compound & symmetry & case & measured & theory & remark & E$_{surf}$ [J m⁻²] \\
\hline
MgZnO2 & P3m1 & (11-20) surface, 9.9 Å film & - & rigid-ion Morse (force field) & - & 1.27 \\
TiMoC (titanium molybdenum carbide) & P3m1, no. 156 & (11$\bar{2}$0) facet, 6.0 Å film & - & GGA-PBEsol & - & 3.34 \\
GdPd3 & Pm-3m & (111) surface, 9.4 Å film & - & GGA-PBEsol & - & 1.51 \\
(010)-oriented intermetallic W$_{3}$Mo surface & Cmmm, no. 65 & 6.7 Å film & - & GGA-PBE & doubtful: it includes the strain energy of another functional's geometry & 3.23 \\
(100)-oriented intermetallic Zr$_{3}$Ga$_{2}$ surface & P4/mbm, no. 127 & 10.9 Å film & - & GGA-PBEsol & - & 2.20 \\
(110)-oriented intermetallic TiMoNi$_{4}$ surface & C2/m, no. 12 & 5.0 Å film & - & r²SCAN & doubtful: it includes the strain energy of another functional's geometry & 2.85 \\
HfZrNbN$_{3}$ (hafnium zirconium niobium nitride) & Imm2, no. 44 & (010) facet, 6.7 Å film & - & GGA-PBE & - & 1.41 \\
(110)-oriented half-Heusler CoZrSb surface & - & 6.5 Å film & - & GGA-PBE & - & 1.70 \\
HfSnS4 & Imma & (110) surface, 5.1 Å film & - & vdW-DF & doubtful: it includes the strain energy of another functional's geometry & 0.45 \\
MnAs (manganese arsenide) & Pnma, no. 62 & (001) facet, 8.9 Å film & - & GGA-PBEsol & - & 1.65 \\
(110)-oriented B2 ZnAu surface & - & 6.7 Å film & - & GGA-PBE & - & 0.72 \\
(110)-oriented sphalerite-type CdTe surface & - & 6.9 Å film & - & GGA-PBE & doubtful: it includes the strain energy of another functional's geometry & 0.29 \\
MgCdZnO$_{3}$ (magnesium cadmium zinc oxide) & P3m1, no. 156 & (11$\bar{2}$0) facet, 7.8 Å film & - & r²SCAN & doubtful: it includes the strain energy of another functional's geometry & 1.65 \\
(11$\bar{2}$0)-oriented AlInPSb surface & P3m1, no. 156 & 8.6 Å film & - & r²SCAN & doubtful: it includes the strain energy of another functional's geometry & 0.55 \\
(100)-oriented TaAsP surface & C2/m, no. 12 & 15.9 Å film & - & LDA & doubtful: it includes the strain energy of another functional's geometry & 1.93 \\
(100)-oriented intermetallic TiW$_{2}$ surface & C2/m, no. 12 & 7.8 Å film & - & PET-MAD-S 1.6 (machine-learned potential) & - & 3.34 \\
(100)-oriented Co$_{2}$W$_{2}$CSe surface & Pmn2$_{1}$, no. 31 & 5.7 Å film & - & GGA-PBEsol & - & 1.71 \\
(111)-oriented antifluorite Li$_{2}$Se surface & Fm$\bar{3}$m, no. 225 & 13.7 Å film & - & SCAN & - & 0.35 \\
(11$\bar{2}$0)-oriented intermetallic NiAgAl$_{2}$ surface & R3m, no. 160 & 5.7 Å film & - & GGA-PBE & - & 1.10 \\
(110)-oriented intermetallic Fe$_{2}$CoCu surface & Pmmm, no. 47 & 8.3 Å film & - & GGA-PBEsol & doubtful: it includes the strain energy of another functional's geometry & 2.60 \\
(0001)-oriented alpha-quartz SiO$_{2}$ surface & P3$_{1}$21, no. 152 & 5.5 Å film & SiO2 (quartz, P3121): mean surface energy = 0.78 J/m² (powder) & GGA-PBEsol & doubtful: it includes the strain energy of another functional's geometry & 2.27 \\
NaCrSe$_{2}$ (sodium chromium selenide) & R$\bar{3}$m, no. 166 & (11$\bar{2}$0) facet, 7.4 Å film & - & GGA-PBEsol & - & 0.74 \\
Zr$_{3}$TiN$_{2}$ (zirconium titanium nitride) & Amm2, no. 38 & (010) facet, 11.5 Å film & - & r²SCAN & - & 2.32 \\
CaCl$_{2}$ (calcium chloride) & Fm$\bar{3}$m, no. 225 & (110) facet, 9.4 Å film & - & PET-MAD-S 1.6+D3(BJ) (machine-learned potential) & - & 0.43 \\